largely disordered Zr3Y/amorphous zirconia interface, with 2 interfacial O atoms per nm²; DFT-r2SCAN (remark: a learned potential made the glass; this method failed its lab check); effective work function: 3.572 eV
Sr3Nb/amorphous silica interface; DFT-r2SCAN (remark: a learned potential made the glass); effective work function: 2.767 eV; work function of the separated electrode: 2.507 eV
Pd3Be/amorphous zirconia interface; DFT-r2SCAN (remark: a learned potential made the glass; this method failed a lab check: effective work function on HfO₂); effective work function: 4.585 eV
crystalline TiYN2/amorphous hafnium oxide interface, with 7 interfacial O atoms per nm²; DFT-r2SCAN (remark: a learned potential made the glass; this method failed its lab check); effective work function: 3.534 eV
crystalline TaVN2/amorphous hafnium silicate interface; DFT-r2SCAN (remark: a learned potential made the glass; this method failed its lab check); effective work function: 4.069 eV
largely disordered Au3Cr/amorphous zirconia interface, with 2 interfacial O atoms per nm²; DFT-r2SCAN (remark: a learned potential made the glass; this method failed its lab check); effective work function: 4.874 eV
crystalline CdPt/amorphous hafnium silicate interface, with 2 interfacial O atoms per nm²; DFT-r2SCAN (remark: a learned potential made the glass; this method failed its lab check); effective work function: 5.181 eV
crystalline ReW/amorphous alumina interface, with 4.5 interfacial O atoms per nm²; DFT-r2SCAN (remark: a learned potential made the glass; this method failed its lab check); effective work function: 4.837 eV